Calculated properties

CeThN₃ (space group R3̄m) | r2SCAN | mass density: 8.73 g/cm3 | atomisation energy per atom: 6.31 eV per atom
RbBe₂(BO₃)F₂ (space group R32) | r2SCAN | mass density: 2.96 g/cm3 | energy relative to the most stable decomposition products: -31 meV per atom | atomisation energy per atom: 5.80 eV per atom
KBaAs (space group P6₃/mmc) | r2SCAN | mass density: 4.16 g/cm3 | energy relative to the most stable decomposition products: -43 meV per atom | atomisation energy per atom: 2.91 eV per atom
Li₃V₅O₈ (space group P2/m) | r2SCAN+U | mass density: 4.58 g/cm3 | energy relative to the most stable decomposition products: -3 meV per atom